Simulation summary

In2O3 (P3121), +1% biaxial strain in the (11-20) plane
functional: RPBE
electron effective mass: 0.12 electron masses
lab value: unstrained In2O3 (Ia-3): electron mass 0.3 m_e (density-of-states)

ordered Hg0.25Zn0.75S (P3m1), +1.5% biaxial strain in the (0001) plane
functional: PW91
electron effective mass: 0.12 electron masses

BaAlSiH (P3m1), +0.5% biaxial strain in the (0001) plane
functional: rSCAN
electron effective mass: 0.29 electron masses

aluminium fluoride (Pm-3m), -3% biaxial strain in the (001) plane, other dimensions held
functional: DFT-LDA
electron effective mass: 0.58 electron masses

indium(III) arsenate (Cmmm)
functional: DFT (r2SCAN)
electron effective mass: 0.20 electron masses

ordered Zn2Ge0.5Si0.5O4 (P3m1)
functional: DFT (PBEsol)
electron effective mass: 0.28 electron masses

Ba2SrSi6N2O12 (P3), at 3 GPa
functional: GLLB-SC
electron effective mass: 0.51 electron masses

ordered Ge0.75Si0.25O2 (R-3), +2.4% biaxial strain in the (0001) plane, other dimensions held
functional: DFT (PBEsol)
electron effective mass: 0.16 electron masses

ordered Cd0.2Mg0.8S0.8Te0.2 (R3m)
functional: PBEsol+D3(BJ)
electron effective mass: 0.20 electron masses

ordered In0.4Ga0.6P0.8As0.2 (Imm2), -0.8% biaxial strain in the (010) plane
functional: DFT (PBE)
electron effective mass: 0.06 electron masses

Ga5AlAs6 (Cm)
functional: DFT (PBE)
electron effective mass: 0.03 electron masses

ordered W0.25Mo0.75Se2 (Pmm2), +1.5% biaxial strain in the (010) plane, other dimensions held
functional: optB88-vdW
electron effective mass: 0.80 electron masses

TaNbN2 (Imm2)
functional: DFT (PBE)
electron effective mass: 0.48 electron masses

ordered Ge1.5Si1.5N4 (Imm2), +0.75% shear strain between [001] and [010]
functional: DFT (PBE)
electron effective mass: 0.37 electron masses

LaYAl2O6 (P-3m1)
functional: revPBE
electron effective mass: 0.41 electron masses

Ca2Zn5O7 (R3m)
functional: DFT (PBE)
electron effective mass: 0.23 electron masses

Pb2Bi2O5 (P2_1/c)
functional: WC
remark: doubtful
electron effective mass: 0.72 electron masses

Sr2Ca2As2O (Cmm2), +2% biaxial strain in the (100) plane, other dimensions held
functional: DFT (PBEsol)
electron effective mass: 0.28 electron masses

antimony(III) oxide (Fd-3m), +0.5% biaxial strain in the (001) plane
functional: r2SCAN+D3(BJ)
electron effective mass: 0.57 electron masses

Al2NP (Pmn2_1)
functional: PBE+D3(BJ)
remark: doubtful
electron effective mass: 0.26 electron masses

Ge2ZrSnO6 (R3m)
functional: DFT (PBEsol)
electron effective mass: 0.73 electron masses

Hg2ZnTe3 (C2)
functional: DFT (PBE)
electron effective mass: 0.23 electron masses

titania (P6_422), -1% biaxial strain in the (0001) plane
functional: GFN1-xTB (tight binding)
electron effective mass: 2.11 electron masses
lab value: unstrained TiO2 (anatase, I41/amd): electron mass 1 m_e (smallest effective mass, slightly oxygen-deficient)

Pb3HgS2Se2 (Cm)
functional: GLLB-SC
electron effective mass: 0.34 electron masses

ordered MoS0.5Se1.5, 2D sheet, -0.75% biaxial strain in its plane
functional: rSCAN
electron effective mass: 0.54 electron masses

ordered Mg2Sn0.5Si0.5O4 (P3m1), +1% uniaxial strain along [0001]
functional: revTPSS
electron effective mass: 0.40 electron masses

SnPt2S3Se3 (P3m1)
functional: DFT-LDA
electron effective mass: 0.45 electron masses

Ga4Al2PAs5 (Cm), +3% biaxial strain in the (100) plane
functional: DFT (r2SCAN)
electron effective mass: 0.09 electron masses

ordered Ge0.5Si0.5O2 (P2_1/c), +2% uniaxial strain along [001]
functional: DFT (PBEsol)
electron effective mass: 0.34 electron masses

K3TaO8 (I-42m), +0.75% biaxial strain in the (001) plane
functional: DFT-LDA
electron effective mass: 1.46 electron masses

zinc silicon nitride (R3m)
functional: DFT (r2SCAN)
electron effective mass: 0.24 electron masses

Al3As2Sb (I-4m2), +1.5% uniaxial strain along [001], other dimensions held
functional: DFT (r2SCAN)
remark: doubtful
electron effective mass: 0.34 electron masses